Simulation summary

Ba2AlNbO6 in Fm-3m, Nb on Al's site, in the growth that favours it most by r²SCAN with HSE06 band edges (remark: further charges may be stable) -> defect formation energy E^f for a mid-gap Fermi level -2.28 eV
CrNi6Zn in P4/mmm by r²SCAN + spin-orbit coupling -> magnetocrystalline anisotropy K -0.12 MJ/m³, magnetic anisotropy energy (MAE) -0.034 meV per magnetic atom
Nb9O21(PO4) in I-4, vacant Nb site, site 8g at 0.11 0.67 -0.0, in the growth that favours it most by r²SCAN with HSE06 band edges (remark: By its imaginary polar vibration the perfect crystal would distort at 0 K, and these numbers are for the undistorted form) -> defect formation energy E^f for a mid-gap Fermi level 6.01 eV
RbAuS in Cmcm, 197Au Mössbauer spectrum by r²SCAN+rVV10 -> electric quadrupole splitting at the gold nucleus -5.83 mm/s, electric field gradient Vzz at Au -55.0 ×10²¹ V/m², ηQ(Au) 0.07
Ba6Sn2P in P21/c by DFT (r2SCAN) -> volume 47.2 Å3/atom
Pd5AuIn3 in P63/mcm, 197Au Mössbauer spectrum by DFT (r2SCAN) -> electric quadrupole splitting at the gold nucleus -1.50 mm/s, electric field gradient Vzz at Au -14.1 ×10²¹ V/m², ηQ(Au) 0.00
TeSe2 in C2 by r²SCAN+rVV10 -> u_rms(Te) along a at 298 K 0.125 angstrom, Te rms displacement from equilibrium along b, ⟨u_b²⟩^(1/2), at 298 K 0.121 angstrom, root-mean-square displacement of tellurium along the c axis at 298 K 0.099 angstrom, u_rms(Se) along a at 298 K 0.139 angstrom, Se rms displacement from equilibrium along b, ⟨u_b²⟩^(1/2), at 298 K 0.122 angstrom, root-mean-square displacement of selenium along the c axis at 298 K 0.100 angstrom
Rh2Pd3Pt2 in C2/m by r²SCAN + spin-orbit coupling -> Rh orbital magnetic moment (spin quantization axis along b) 0.081 Bohr magnetons, Pt orbital magnetic moment (spin quantization axis along b) 0.128 Bohr magnetons, orbital moment μL of Rh for spins parallel to [1 0 0.86] 0.061 Bohr magnetons, orbital moment μL of Pt for spins parallel to [1 0 0.86] 0.146 Bohr magnetons